Relaxed structures from a DFT study of Er on Mg's site in Mg3CdTe4 (P-43m)

They can include metastable forms and reference structures, such as a clean host or a free molecule. Learned potentials proposed many of the starting structures, and made any amorphous part.

A periodic cell (Cd6ErMg17Te24, charge +1), relaxed in r2SCAN+rVV10:
48
Lattice="6.4584 -6.4584 6.4584 6.4584 -6.4584 -6.4584 6.4584 12.9167 0" pbc="T T T"
Te 8.141 -4.891 -4.897
Te 11.293 -1.639 -4.828
Te 8.1 1.641 -4.816
Te 11.278 4.809 -4.819
Mg 9.749 0.043 -3.261
Mg 9.64 6.41 -3.259
Mg 9.731 -6.493 -3.208
Er 6.459 -3.22 -3.229
Mg 6.466 3.233 -3.228
Mg 12.91 3.212 -3.233
Te 11.286 -4.808 -1.651
Te 4.83 1.625 -1.652
Te 14.547 4.819 -1.657
Te 8.164 -1.567 -1.57
Te 14.56 -1.638 -1.631
Te 11.295 1.639 -1.617
Te 8.088 4.807 -1.624
Te 11.23 8.021 -1.575
Cd 12.98 -6.401 -0.061
Mg 9.746 -3.249 0.045
Mg 16.146 -3.234 -0.007
Cd 12.931 -0.009 -0.006
Mg 9.687 3.224 -0.002
Mg 16.108 3.195 -0.037
Mg 3.275 3.257 -0.038
Cd 12.949 6.388 0.049
Cd 6.458 6.459 -0.013
Mg 9.639 9.696 0.04
Cd 6.428 0.052 0.052
Te 11.23 -8.019 1.556
Te 8.084 -4.815 1.62
Te 4.828 -1.651 1.627
Te 11.304 -1.626 1.647
Te 8.104 1.643 1.649
Te 14.552 1.634 1.637
Te 11.266 4.81 1.648
Te 8.082 8.076 1.645
Mg 9.639 -6.428 3.248
Mg 6.461 -3.231 3.229
Mg 9.697 -0.001 3.226
Mg 6.475 3.247 3.226
Mg 12.897 3.205 3.225
Mg 9.683 6.455 3.234
Te 4.826 -4.82 4.814
Te 8.103 -1.643 4.81
Te 11.275 1.626 4.828
Te 14.551 4.796 4.805
Cd 12.865 6.393 6.403

A periodic cell (Cd6ErMg17Te24, charge -1), relaxed in r2SCAN+rVV10 with forces of up to 0.11 eV/Å left:
48
Lattice="6.4584 -6.4584 6.4584 6.4584 -6.4584 -6.4584 6.4584 12.9167 0" pbc="T T T"
Te 8.223 -5.033 -4.91
Te 11.24 4.872 -4.837
Er 6.679 -2.984 -3.446
Mg 9.504 -0.061 -3.389
Mg 12.846 3.224 -3.268
Mg 9.658 6.527 -3.261
Mg 12.829 -3.269 -3.152
Mg 6.448 3.271 -3.208
Mg 9.827 -6.44 -3.104
Te 11.261 -11.235 -1.663
Te 4.851 -4.753 -1.7
Te 14.546 -1.579 -1.709
Te 11.204 1.595 -1.733
Te 14.498 4.824 -1.712
Te 4.786 1.701 -1.605
Te 8.1 4.89 -1.65
Te 11.46 -4.969 -1.5
Te 8.199 -1.541 -1.368
Cd 6.467 -6.439 -0.056
Mg 3.217 -3.182 -0.056
Cd 12.861 0.004 -0.09
Mg 9.691 3.243 -0.077
Mg 9.852 -3.352 -0.003
Mg 16.118 -3.156 -0.05
Mg 16.035 3.23 -0.044
Mg 3.122 3.376 0.021
Cd 6.458 6.501 -0.016
Cd 6.396 0.12 0.091
Cd 13.983 -7.436 0.97
Te 11.017 -8.008 1.563
Te 8.069 -4.811 1.595
Te 14.52 -4.637 1.584
Te 4.793 -1.632 1.612
Te 11.31 -1.611 1.619
Te 14.47 1.628 1.588
Te 8.097 1.749 1.632
Te 4.89 4.847 1.625
Te 11.259 4.867 1.57
Te 8.09 8.159 1.593
Mg 9.696 0.049 3.14
Mg 6.461 -3.204 3.171
Mg 12.866 3.251 3.173
Mg 9.674 6.507 3.175
Mg 9.623 -6.38 3.269
Te 8.097 -1.581 4.642
Te 11.262 1.669 4.805
Te 14.489 4.828 4.786
Cd 12.843 6.438 6.397

A periodic cell (Cd6ErMg17Te24, charge -3), relaxed in r2SCAN+rVV10:
48
Lattice="6.4584 -6.4584 6.4584 6.4584 -6.4584 -6.4584 6.4584 12.9167 0" pbc="T T T"
Te 8.395 -5.165 -4.85
Te 11.286 4.736 -4.853
Er 6.458 -3.234 -3.683
Mg 9.557 -0.107 -3.342
Mg 9.784 6.528 -3.334
Mg 12.861 -3.311 -3.196
Mg 12.935 3.226 -3.243
Mg 9.902 -6.515 -3.029
Te 14.586 -1.632 -1.729
Te 11.253 1.559 -1.735
Te 8.096 4.874 -1.73
Te 4.818 -4.803 -1.56
Te 4.73 1.746 -1.601
Te 14.627 4.696 -1.6
Te 11.541 -4.969 -1.478
Te 8.075 -1.676 -1.55
Mg 9.792 -3.364 -0.112
Cd 12.926 -0.015 -0.088
Mg 9.676 3.214 -0.143
Cd 12.978 6.391 -0.061
Cd 6.428 6.46 -0.085
Mg 9.566 9.802 -0.116
Mg 16.142 -3.233 -0.043
Cd 6.366 0.053 -0.049
Mg 9.893 -9.828 0.126
Mg 3.003 3.36 0.123
Cd 11.886 -11.855 0.948
Cd 13.929 -7.518 0.943
Te 8.099 -4.84 1.549
Te 11.306 -1.663 1.53
Te 8.076 1.685 1.535
Te 11.276 4.754 1.527
Te 8.046 8.107 1.53
Te 10.971 -7.766 1.61
Te 14.54 -4.741 1.607
Te 4.798 -1.642 1.554
Te 14.46 1.617 1.616
Te 4.898 4.819 1.619
Mg 6.448 -3.243 3.059
Mg 9.679 -0.01 3.055
Mg 9.673 6.45 3.053
Mg 12.875 -3.243 3.212
Mg 12.951 3.294 3.256
Mg 9.453 -6.418 3.427
Te 8.103 -1.639 4.555
Te 11.242 8.085 4.555
Te 11.229 1.613 4.73
Te 14.274 4.947 4.976

A periodic cell (Cd6ErMg17Te24, charge -2, atomic moments summing to 0.5 μB), relaxed in r2SCAN+rVV10:
48
Lattice="6.4584 -6.4584 6.4584 6.4584 -6.4584 -6.4584 6.4584 12.9167 0" pbc="T T T"
Te 8.457 -5.072 -4.884
Te 11.219 4.801 -4.842
Er 6.554 -3.18 -3.618
Mg 9.529 -0.113 -3.348
Mg 12.866 3.207 -3.282
Mg 9.673 6.468 -3.257
Mg 12.831 -3.331 -3.193
Mg 9.903 -6.526 -3.048
Te 14.545 -1.626 -1.74
Te 11.231 1.557 -1.729
Te 4.782 1.651 -1.665
Te 8.06 4.836 -1.663
Te 14.47 4.818 -1.696
Te 4.775 -4.768 -1.646
Te 11.524 -5.006 -1.47
Te 8.113 -1.68 -1.488
Mg 9.815 -3.397 -0.064
Mg 16.146 -3.207 -0.105
Cd 12.906 -0.019 -0.079
Mg 9.689 3.21 -0.097
Mg 16.077 3.216 -0.052
Mg 9.547 9.816 -0.124
Cd 6.387 0.037 0.005
Mg 3.144 3.343 -0.032
Cd 6.435 6.475 -0.029
Cd 12.886 6.477 -0.043
Cd 12.176 -12.034 0.782
Cd 13.958 -7.506 0.963
Te 10.941 -7.943 1.567
Te 8.089 -4.861 1.583
Te 14.585 -4.71 1.574
Te 4.798 -1.68 1.575
Te 11.315 -1.67 1.557
Te 14.498 1.614 1.599
Te 8.083 1.677 1.571
Te 4.881 4.811 1.615
Te 11.279 4.786 1.566
Te 8.079 8.12 1.566
Mg 6.48 -3.233 3.114
Mg 9.713 0.003 3.082
Mg 9.675 6.45 3.121
Mg 12.911 -3.261 3.193
Mg 12.986 3.303 3.253
Mg 9.478 -6.503 3.379
Te 8.114 -1.61 4.596
Te 11.28 1.626 4.737
Te 11.21 8.153 4.68
Te 14.252 4.988 5.001

A periodic cell (Cd6ErMg17Te24, atomic moments summing to 0.5 μB), relaxed in r2SCAN+rVV10:
48
Lattice="6.4584 -6.4584 6.4584 6.4584 -6.4584 -6.4584 6.4584 12.9167 0" pbc="T T T"
Te 8.208 -4.942 -4.923
Te 11.263 -1.627 -4.817
Te 8.131 1.752 -4.805
Te 11.222 4.848 -4.843
Er 6.575 -2.985 -3.456
Mg 9.707 0.084 -3.254
Mg 12.885 3.251 -3.289
Mg 12.812 -3.279 -3.159
Mg 9.669 6.51 -3.245
Mg 9.831 -6.392 -3.124
Te 8.053 -8.045 -1.738
Te 4.869 -4.762 -1.688
Te 14.525 -1.608 -1.699
Te 4.871 1.623 -1.65
Te 11.316 1.67 -1.629
Te 8.091 4.875 -1.644
Te 11.499 -4.999 -1.467
Te 8.231 -1.546 -1.503
Mg 16.124 -3.191 -0.079
Mg 15.998 3.19 -0.125
Mg 3.258 3.263 -0.069
Cd 6.487 -6.45 -0.025
Mg 9.848 -3.345 -0.044
Mg 3.216 -3.195 -0.044
Cd 12.909 -0.024 -0.018
Mg 9.681 3.259 -0.037
Cd 6.439 6.462 0.008
Cd 6.464 0.044 0.076
Cd 13.566 -7.164 0.715
Te 10.921 -8.02 1.558
Te 8.057 -4.752 1.584
Te 4.79 -1.614 1.609
Te 11.269 -1.618 1.622
Te 14.506 1.636 1.611
Te 8.083 1.721 1.638
Te 11.268 4.872 1.589
Te 8.088 8.128 1.591
Mg 6.421 -3.196 3.188
Mg 12.904 -3.176 3.226
Mg 9.684 0.057 3.18
Mg 12.877 3.252 3.181
Mg 9.666 6.487 3.192
Mg 9.563 -6.329 3.277
Te 8.134 -1.653 4.716
Te 4.812 -4.805 4.8
Te 11.284 1.648 4.807
Te 14.503 4.833 4.798
Cd 12.851 6.419 6.423

A periodic cell (Cd6ErMg17Te24, atomic moments summing to 0.6 μB), relaxed in r2SCAN+rVV10:
48
Lattice="6.4584 -6.4584 6.4584 6.4584 -6.4584 -6.4584 6.4584 12.9167 0" pbc="T T T"
Te 8.155 -4.911 -4.923
Te 11.28 -1.626 -4.84
Te 8.092 1.632 -4.825
Te 11.284 4.817 -4.829
Mg 9.711 -6.482 -3.22
Er 6.463 -3.23 -3.227
Mg 12.919 -3.187 -3.229
Mg 9.72 0.031 -3.248
Mg 6.466 3.221 -3.229
Mg 12.909 3.227 -3.232
Mg 9.661 6.421 -3.25
Te 11.261 -4.777 -1.677
Te 4.832 1.626 -1.651
Te 14.543 4.821 -1.651
Te 14.564 -1.631 -1.622
Te 11.289 1.642 -1.624
Te 8.095 4.804 -1.629
Te 8.168 -1.548 -1.546
Te 11.215 7.999 -1.548
Cd 12.925 -6.406 -0.075
Mg 9.722 -3.239 0.041
Mg 16.148 -3.235 0.009
Cd 12.922 -0.005 -0.009
Mg 3.259 3.241 -0.04
Mg 9.69 3.224 0.013
Mg 16.121 3.211 -0.042
Cd 6.469 6.453 -0.012
Mg 9.661 9.69 0.038
Cd 6.461 0.053 0.056
Cd 12.921 6.394 0.054
Te 11.221 -8.01 1.533
Te 8.086 -4.818 1.636
Te 4.828 -1.644 1.638
Te 11.305 -1.626 1.649
Te 14.56 1.623 1.621
Te 8.078 8.079 1.647
Te 8.107 1.671 1.683
Te 11.27 4.785 1.679
Mg 9.66 -6.439 3.237
Mg 6.459 -3.229 3.228
Mg 9.694 -0.002 3.229
Mg 12.913 3.18 3.226
Mg 9.688 6.459 3.234
Te 4.827 -4.823 4.81
Te 8.1 -1.638 4.807
Te 11.278 1.621 4.836
Te 14.576 4.762 4.778
Cd 12.919 6.394 6.384

A periodic cell (Cd6ErMg17Te24, atomic moments summing to 0.4 μB), relaxed in r2SCAN+rVV10 with forces of up to 0.13 eV/Å left:
48
Lattice="6.4584 -6.4584 6.4584 6.4584 -6.4584 -6.4584 6.4584 12.9167 0" pbc="T T T"
Te 8.164 -4.964 -5.155
Te 11.284 -1.67 -4.81
Te 8.152 1.636 -4.822
Te 11.314 4.831 -4.84
Mg 9.628 6.395 -3.269
Mg 12.958 -3.222 -3.191
Mg 9.759 0.044 -3.234
Mg 12.929 3.234 -3.216
Mg 9.515 -6.222 -3.061
Er 6.791 -3.558 -2.973
Te 4.858 1.613 -1.706
Te 11.407 -4.855 -1.576
Te 14.593 -1.619 -1.629
Te 11.317 1.652 -1.613
Te 8.066 4.787 -1.646
Te 14.586 4.772 -1.604
Te 8.14 -1.409 -1.49
Te 11.1 7.999 -1.506
Mg 9.618 -3.336 -0.124
Mg 3.307 3.256 -0.118
Mg 9.745 -9.703 0.04
Cd 13.005 -6.519 0.049
Cd 6.541 -6.45 -0.03
Mg 16.179 -3.236 -0.015
Cd 12.907 -0.043 -0.001
Mg 9.702 3.245 -0.005
Cd 6.446 6.436 -0.013
Mg 3.18 -3.142 0.108
Cd 6.347 0.099 0.144
Te 11.246 -1.698 1.565
Te 14.554 1.606 1.604
Te 11.303 4.838 1.612
Te 8.05 8.083 1.629
Te 11.434 -8.214 1.721
Te 8.105 -4.838 1.667
Te 8.124 1.677 1.656
Te 4.724 -1.53 1.759
Mg 9.734 -6.514 3.191
Mg 6.445 -3.196 3.193
Mg 12.918 -3.232 3.165
Mg 9.715 -0.024 3.173
Mg 12.891 3.178 3.175
Mg 9.678 6.454 3.181
Te 14.574 4.745 4.735
Te 8.12 -1.635 4.776
Te 11.281 1.603 4.804
Te 11.246 8.117 4.753
Cd 12.842 6.36 6.235

A periodic cell (Cd6ErMg17Te24, charge -2, atomic moments summing to 0.5 μB), relaxed in r2SCAN+rVV10:
48
Lattice="6.4584 -6.4584 6.4584 6.4584 -6.4584 -6.4584 6.4584 12.9167 0" pbc="T T T"
Te 8.251 -5.017 -4.86
Te 11.242 4.858 -4.839
Er 6.701 -2.985 -3.459
Mg 9.481 -0.119 -3.391
Mg 12.835 3.218 -3.265
Mg 9.664 6.522 -3.273
Mg 9.832 -6.415 -3.064
Mg 12.835 -3.269 -3.141
Te 11.249 -11.216 -1.666
Te 4.843 -4.747 -1.716
Te 14.565 -1.585 -1.713
Te 11.191 1.577 -1.743
Te 14.479 4.832 -1.706
Te 8.105 4.879 -1.665
Te 4.742 1.722 -1.61
Te 11.51 -4.979 -1.464
Te 8.173 -1.558 -1.372
Cd 6.455 -6.417 -0.066
Mg 3.226 -3.17 -0.062
Cd 12.858 -0.015 -0.096
Mg 9.705 3.246 -0.076
Mg 9.829 -3.356 -0.046
Mg 16.128 -3.167 -0.045
Mg 16.029 3.24 -0.046
Cd 6.485 6.489 -0.009
Cd 6.403 0.133 0.094
Mg 3.096 3.39 0.06
Cd 13.973 -7.42 0.955
Te 11.01 -7.996 1.549
Te 8.058 -4.799 1.587
Te 14.531 -4.633 1.606
Te 4.766 -1.624 1.64
Te 11.297 -1.629 1.609
Te 14.464 1.62 1.578
Te 4.909 4.844 1.627
Te 11.268 4.873 1.573
Te 8.099 8.165 1.591
Te 8.12 1.788 1.655
Mg 9.695 0.047 3.126
Mg 6.438 -3.194 3.165
Mg 12.864 3.231 3.17
Mg 9.686 6.521 3.179
Mg 9.615 -6.382 3.256
Mg 12.878 -3.2 3.254
Te 8.098 -1.581 4.63
Te 11.269 1.645 4.809
Te 14.496 4.794 4.75
Cd 12.897 6.462 6.407

A periodic cell (Cd12ErMg35Te48, charge +1), relaxed in r2SCAN+rVV10 with forces of up to 0.12 eV/Å left:
96
Lattice="6.4584 12.9167 6.4584 6.4584 6.4584 -12.9167 -6.4584 12.9167 -6.4584" pbc="T T T"
Te 1.634 17.74 -14.561
Mg 3.235 16.154 -12.914
Cd 0.047 19.317 -12.852
Mg 3.286 22.577 -12.872
Te 4.776 11.35 -11.355
Te 1.626 14.566 -11.295
Te -1.649 17.73 -11.272
Te 4.824 17.746 -11.285
Te 1.64 21.017 -11.276
Te 4.84 24.211 -11.274
Er 6.461 9.687 -9.69
Mg 3.182 12.963 -9.666
Mg 0.006 16.152 -9.686
Mg 6.461 16.165 -9.689
Mg 3.236 19.37 -9.679
Mg 0.005 22.607 -9.671
Mg 6.459 22.595 -9.69
Mg 3.233 25.829 -9.678
Mg 6.46 29.047 -9.691
Te 1.634 11.278 -8.103
Te -1.622 14.54 -8.113
Te 4.822 14.561 -8.104
Te 1.636 17.74 -8.095
Te 8.096 17.745 -8.091
Te 4.823 21.012 -8.097
Te 1.637 24.201 -8.092
Te 8.08 24.21 -8.106
Te 4.82 27.475 -8.096
Te 4.766 8.024 -8.034
Te 8.15 11.352 -8.028
Cd 0.012 12.926 -6.459
Mg 9.686 16.149 -6.467
Mg -3.171 16.174 -6.507
Mg 3.23 16.157 -6.455
Cd 0.014 19.387 -6.467
Cd 6.449 19.373 -6.466
Mg 3.229 22.602 -6.462
Mg 9.635 22.577 -6.508
Cd 6.447 25.836 -6.462
Mg 3.18 9.715 -6.415
Cd 6.414 12.986 -6.396
Te -4.766 14.485 -4.896
Te 1.627 8.081 -4.814
Te -1.616 11.27 -4.843
Te 4.827 11.275 -4.822
Te 1.645 14.552 -4.828
Te 8.109 14.567 -4.808
Te -1.621 17.741 -4.829
Te 4.827 17.743 -4.826
Te 11.284 17.737 -4.82
Te 1.642 21.008 -4.826
Te 8.09 21.011 -4.826
Te 4.826 24.195 -4.832
Mg 9.629 19.323 -3.26
Mg -3.169 19.42 -3.26
Mg 3.233 6.462 -3.223
Mg 0.009 9.694 -3.23
Mg -3.173 12.87 -3.208
Mg 3.228 12.918 -3.225
Mg 0.016 16.146 -3.233
Mg 6.443 16.145 -3.226
Mg 3.229 19.371 -3.233
Mg 0.007 22.603 -3.248
Mg 6.447 22.602 -3.236
Mg 3.233 25.829 -3.247
Te -1.649 8.109 -1.654
Te 1.651 24.184 -1.652
Te 1.631 4.812 -1.641
Te 4.822 8.095 -1.635
Te 1.637 11.282 -1.636
Te 4.82 14.547 -1.639
Te -1.629 14.554 -1.642
Te 1.637 17.738 -1.639
Te 8.076 17.727 -1.623
Te -1.617 21.026 -1.629
Te 4.823 21.009 -1.644
Cd 0.054 6.533 -0.067
Mg 3.239 9.699 -0.005
Cd 0.012 12.916 0.003
Cd 6.457 12.919 -0.005
Mg 3.228 16.141 -0.007
Mg 9.681 16.136 -0.001
Cd 0.016 19.377 -0.003
Cd 6.444 19.377 -0.002
Mg 3.235 22.592 -0.006
Te 1.643 8.104 1.643
Te 4.828 11.284 1.631
Te 8.093 14.548 1.634
Te 1.638 14.553 1.634
Te 4.818 17.736 1.628
Te 1.642 21.014 1.635
Mg 3.224 12.908 3.215
Mg 6.454 16.142 3.207
Mg 3.228 19.368 3.216
Te 4.817 14.556 4.811
Cd 6.412 12.854 6.385

A periodic cell (Cd12ErMg35Te48, charge -1), relaxed in r2SCAN+rVV10:
96
Lattice="6.4584 12.9167 6.4584 6.4584 6.4584 -12.9167 -6.4584 12.9167 -6.4584" pbc="T T T"
Mg 0.08 16.063 -16.078
Mg 3.393 12.925 -15.977
Te 1.725 17.606 -14.452
Te 4.881 20.945 -14.485
Te 4.847 27.361 -14.524
Te 5.053 14.31 -14.315
Mg 3.395 15.95 -12.909
Cd 0.104 19.297 -12.888
Cd 6.516 25.815 -12.855
Cd 0.085 12.854 -12.843
Mg -3.163 16.093 -12.846
Cd 6.515 19.288 -12.842
Mg 3.346 22.512 -12.774
Te -1.556 17.708 -11.255
Te 4.59 11.274 -11.25
Te 1.648 14.543 -11.21
Te 4.853 17.672 -11.227
Te 1.69 20.937 -11.208
Te 8.153 20.934 -11.212
Te 4.912 24.155 -11.194
Te 8.177 27.376 -11.184
Er 6.695 9.847 -9.849
Mg 9.629 12.814 -9.722
Mg 3.305 6.399 -9.614
Mg 0.044 9.624 -9.605
Mg -3.151 12.869 -9.594
Mg 3.159 12.891 -9.58
Mg -0.011 16.084 -9.603
Mg 6.518 16.113 -9.63
Mg 3.274 19.288 -9.624
Mg 9.754 19.305 -9.616
Mg 0.057 22.543 -9.628
Mg 6.52 22.533 -9.619
Mg 3.295 25.778 -9.62
Te 4.955 8.06 -8.076
Te 8.134 24.148 -8.064
Te 1.631 11.229 -7.979
Te -1.633 14.528 -7.959
Te 4.862 14.5 -8.044
Te 1.671 17.668 -8.035
Te 8.143 17.697 -8.004
Te 4.864 20.942 -8.034
Te 11.335 20.958 -8.019
Te 1.697 24.137 -8.045
Te 4.882 27.407 -8.021
Te 8.211 11.312 -7.803
Cd 0.057 6.405 -6.352
Mg -3.175 9.608 -6.365
Mg 3.296 9.624 -6.44
Cd -0.014 12.866 -6.354
Mg 3.258 16.074 -6.402
Mg 9.753 16.063 -6.423
Cd 0.069 19.327 -6.398
Cd 6.476 19.298 -6.377
Mg 9.64 22.504 -6.413
Mg 3.292 22.557 -6.394
Cd 6.439 12.951 -6.291
Mg -3.304 16.193 -6.331
Te 1.713 8.064 -4.782
Te 4.853 11.21 -4.75
Te -4.67 14.249 -4.813
Te 1.682 14.483 -4.755
Te 11.33 17.644 -4.75
Te -1.522 17.687 -4.755
Te 4.843 17.659 -4.752
Te 1.705 20.958 -4.764
Te 4.886 24.143 -4.753
Te -1.531 11.133 -4.723
Te 8.156 14.539 -4.717
Te 8.108 20.905 -4.731
Mg 0.063 3.175 -3.183
Mg 3.316 6.429 -3.216
Mg 3.262 12.85 -3.158
Mg 0.072 16.09 -3.158
Mg 3.269 19.311 -3.153
Mg 0.035 22.51 -3.165
Mg 0.014 9.49 -3.056
Mg -3.097 12.724 -3.104
Mg 6.508 16.124 -3.135
Te 1.731 4.781 -1.732
Te 4.89 8.05 -1.572
Te 1.676 11.22 -1.587
Te 4.876 14.492 -1.577
Te 1.687 17.679 -1.55
Te 4.87 20.934 -1.56
Te 1.705 24.09 -1.593
Te 8.157 17.701 -1.549
Cd 0.009 25.681 0.001
Mg 3.317 9.687 0.054
Cd 6.545 12.879 0.054
Mg 3.285 16.085 0.075
Cd 1.114 5.409 1.047
Te 1.723 8.191 1.687
Te 4.924 11.255 1.7
Te 8.173 14.484 1.697
Te 4.86 17.682 1.703

A periodic cell (Cd12ErMg35Te48, atomic moments summing to 0.5 μB), relaxed in r2SCAN+rVV10:
96
Lattice="6.4584 12.9167 6.4584 6.4584 6.4584 -12.9167 -6.4584 12.9167 -6.4584" pbc="T T T"
Mg 0.054 16.121 -16.124
Te 1.696 17.681 -14.514
Mg 3.373 16.013 -12.973
Cd 0.015 12.912 -12.911
Mg -3.219 16.148 -12.91
Cd 0.064 19.34 -12.927
Mg 3.304 22.56 -12.848
Cd 7.096 12.207 -12.211
Te 4.468 11.325 -11.319
Te 1.612 14.602 -11.301
Te 4.826 17.721 -11.281
Te -1.633 17.772 -11.302
Te 1.65 20.995 -11.27
Te 4.853 24.211 -11.263
Er 6.587 9.899 -9.898
Mg 3.253 6.458 -9.678
Mg -3.2 12.908 -9.693
Mg -0.01 16.173 -9.701
Mg 6.459 16.164 -9.661
Mg 3.24 19.342 -9.684
Mg 0.019 22.594 -9.681
Mg 6.464 22.587 -9.692
Mg 3.25 25.831 -9.667
Mg 3.087 13.006 -9.606
Te 4.913 8.121 -8.125
Te 1.615 11.256 -8.052
Te -1.581 14.518 -8.103
Te 4.826 14.547 -8.08
Te 1.638 17.728 -8.083
Te 8.111 17.736 -8.064
Te 4.83 20.988 -8.098
Te 1.65 24.188 -8.094
Te 8.073 24.217 -8.142
Te 4.834 27.474 -8.084
Te 8.197 11.383 -7.947
Mg 3.245 9.674 -6.46
Mg -3.177 16.144 -6.511
Cd 0.011 19.368 -6.45
Mg 9.55 22.524 -6.546
Mg 3.242 22.587 -6.461
Cd 0.011 6.454 -6.43
Mg -3.211 9.668 -6.432
Cd -0.006 12.889 -6.41
Cd 6.428 12.976 -6.365
Mg 3.222 16.138 -6.438
Mg 9.718 16.146 -6.44
Cd 6.439 19.346 -6.446
Te -4.706 14.405 -4.911
Te 1.647 8.11 -4.829
Te -1.592 11.216 -4.783
Te 4.827 11.265 -4.81
Te 1.636 14.544 -4.808
Te 8.118 14.576 -4.785
Te -1.632 17.736 -4.816
Te 4.816 17.72 -4.805
Te 11.312 17.724 -4.785
Te 1.65 20.998 -4.821
Te 8.07 20.965 -4.801
Te 4.839 24.182 -4.832
Mg 3.242 6.489 -3.249
Mg -3.159 12.827 -3.175
Mg 3.224 12.905 -3.218
Mg 0.008 16.148 -3.218
Mg 6.467 16.159 -3.199
Mg -3.167 19.432 -3.215
Mg 3.234 19.368 -3.212
Mg 0.019 22.594 -3.234
Mg 6.455 22.595 -3.22
Mg -3.089 6.516 -3.109
Mg -0.052 9.563 -3.119
Te 1.703 4.763 -1.723
Te 1.635 11.265 -1.65
Te 4.842 8.088 -1.632
Te -1.61 14.534 -1.621
Te 4.83 14.543 -1.636
Te 1.645 17.729 -1.622
Te 8.113 17.756 -1.622
Te -1.566 21.021 -1.582
Te 4.832 20.997 -1.624
Te 1.673 24.172 -1.648
Te -1.396 7.871 -1.42
Cd -0.025 25.749 -0.053
Mg 3.25 9.703 -0.024
Cd 0.033 12.881 0.021
Cd 6.474 12.912 -0.007
Mg 3.246 16.143 0.012
Cd 0.07 19.385 0.05
Te 4.848 11.274 1.63
Te 1.655 14.538 1.644
Te 8.114 14.532 1.629
Te 4.825 17.737 1.646
Te 1.707 8.174 1.702
Te 1.709 20.989 1.694
Mg 3.24 12.888 3.224
Mg 6.456 16.12 3.204
Te 4.829 14.536 4.828

A periodic cell (Cd6ErMg17Te24, charge +1), relaxed in HSE06:
48
Lattice="6.4584 -6.4584 6.4584 6.4584 -6.4584 -6.4584 6.4584 12.9167 0" pbc="T T T"
Te 8.158 -4.906 -4.911
Te 11.289 -1.636 -4.827
Te 8.101 1.636 -4.82
Te 11.279 4.814 -4.821
Mg 9.751 0.047 -3.258
Mg 9.634 6.407 -3.26
Mg 9.736 -6.499 -3.209
Er 6.458 -3.225 -3.23
Mg 6.469 3.231 -3.231
Mg 12.909 3.216 -3.233
Te 11.285 -4.808 -1.654
Te 4.835 1.622 -1.654
Te 14.544 4.825 -1.656
Te 8.173 -1.555 -1.557
Te 14.56 -1.634 -1.629
Te 11.299 1.642 -1.616
Te 8.085 4.807 -1.622
Te 11.212 8.007 -1.559
Cd 12.981 -6.396 -0.066
Mg 9.75 -3.248 0.049
Mg 16.148 -3.234 -0.008
Cd 12.929 -0.009 -0.007
Mg 9.689 3.225 0
Mg 16.101 3.192 -0.044
Mg 3.28 3.259 -0.043
Cd 6.457 6.457 -0.012
Mg 9.632 9.697 0.045
Cd 6.429 0.06 0.058
Cd 12.951 6.384 0.057
Te 11.216 -8.009 1.541
Te 8.082 -4.813 1.62
Te 4.834 -1.652 1.623
Te 11.305 -1.625 1.649
Te 14.55 1.632 1.633
Te 8.076 8.075 1.647
Te 8.105 1.643 1.651
Te 11.271 4.808 1.651
Mg 9.638 -6.421 3.248
Mg 6.459 -3.233 3.23
Mg 9.698 -0.001 3.229
Mg 6.476 3.25 3.226
Mg 12.899 3.202 3.226
Mg 9.682 6.454 3.231
Te 4.826 -4.825 4.816
Te 8.098 -1.643 4.812
Te 11.279 1.625 4.831
Te 14.553 4.799 4.803
Cd 12.863 6.387 6.396

A periodic cell (Cd6ErMg17Te24, net moment 1 μB), relaxed in HSE06:
48
Lattice="6.4584 -6.4584 6.4584 6.4584 -6.4584 -6.4584 6.4584 12.9167 0" pbc="T T T"
Te 8.208 -4.942 -4.923
Te 11.263 -1.627 -4.817
Te 8.131 1.752 -4.805
Te 11.222 4.848 -4.843
Er 6.575 -2.985 -3.456
Mg 9.707 0.084 -3.254
Mg 12.885 3.251 -3.289
Mg 12.812 -3.279 -3.159
Mg 9.669 6.51 -3.245
Mg 9.831 -6.392 -3.124
Te 8.053 -8.045 -1.738
Te 4.869 -4.762 -1.688
Te 14.525 -1.608 -1.699
Te 4.871 1.623 -1.65
Te 11.316 1.67 -1.629
Te 8.091 4.875 -1.644
Te 11.499 -4.999 -1.467
Te 8.231 -1.546 -1.503
Mg 16.124 -3.191 -0.079
Mg 15.998 3.19 -0.125
Mg 3.258 3.263 -0.069
Cd 6.487 -6.45 -0.025
Mg 9.848 -3.345 -0.044
Mg 3.216 -3.195 -0.044
Cd 12.909 -0.024 -0.018
Mg 9.681 3.259 -0.037
Cd 6.439 6.462 0.008
Cd 6.464 0.044 0.076
Cd 13.566 -7.164 0.715
Te 10.921 -8.02 1.558
Te 8.057 -4.752 1.584
Te 4.79 -1.614 1.609
Te 11.269 -1.618 1.622
Te 14.506 1.636 1.611
Te 8.083 1.721 1.638
Te 11.268 4.872 1.589
Te 8.088 8.128 1.591
Mg 6.421 -3.196 3.188
Mg 12.904 -3.176 3.226
Mg 9.684 0.057 3.18
Mg 12.877 3.252 3.181
Mg 9.666 6.487 3.192
Mg 9.563 -6.329 3.277
Te 8.134 -1.653 4.716
Te 4.812 -4.805 4.8
Te 11.284 1.648 4.807
Te 14.503 4.833 4.798
Cd 12.851 6.419 6.423
